Simulation summary

1. gas-phase dissociative ionization e⁻ + ZnEt(SMe) → Zn(SMe) + C2H5⁺ + 2 e⁻: CCSD(T)//ωB97X-D3(BJ) (remark: not checked against measurements) thermochemical threshold energy at 0 K 11.06 eV
2. gaseous PtOBr2⁺, doublet, cation of: dibromooxoplatinum: ωB97X-D3(BJ) zero-point energy 0.121 eV
3. amorphous InGaZnO4 quenched at 3 K/ps, O atom (neighbours Ga at 1.82 Å (which has 4 O), Ga at 1.87 Å (3 O), In at 2.08 Å (5 O); 2.58 Å from the defect) at an O vacancy holding one H (charge -1; as H on metal; the missing O was bonded to 1 In and 2 Ga; nearest metals Ga at 1.6 Å, In at 1.6 Å, Ga at 2.2 Å, In at 3.1 Å and Ga at 3.6 Å): DFT (r2SCAN) (remark: such values missed their lab check; a learned potential made the glass; metals trap two of the electrons, and in HSE06 such forms are almost never as stable as charge +1) quadrupole coupling C_Q of ¹⁷O 5.18 MHz, field-gradient asymmetry η 0.49
4. cyclo[CH2CH2CH2CH2CH] adsorbed on Mo(110): rev-vdW-DF2 net Bader charge on the adsorbate -0.48 e, work function change on adsorption (one adsorbate per 1.12 nm²) -0.90 eV, highest harmonic wavenumber of the adsorbate 2999 cm-1